Simulation summary

## aqueous cleavage of the Si-O bond of Si(OH)2-O in the ring Si(OH)2O(SiH2O)3 (a cluster model of SiO2) by HF with H3PO4, 3 extra explicit H2O, [preassociated etchant] = 1 M, associative mechanism
ωB97M-V/C-PCM//B3LYP-D4 results
remark: this method missed its lab check; the change with temperature is unreliable
log10(k_Eyring/s⁻¹) per bond at 80 °C with 1 mol/L pre-associated etchant: 1.3
log10(k_Eyring/s⁻¹) per bond at 160 °C with 1 mol/L pre-associated etchant: 1.3

## the aqueous cleavage of the Si-O bond of Si(OSiH3)(CH3)2-OSiH3 (a cluster model of a low-k organosilicate) by H2F3⁻, 3 further explicit waters, etchant at 1 mol/L, associative path
LC-ωPBE-D3(BJ)/SMD//B3LYP-D4 results
remark: this method missed its lab check; the change with temperature is unreliable; a lower path may exist
lg(k/s⁻¹) per bond from Eyring theory at 80 °C and c(etchant) = 1 mol/L: -0.1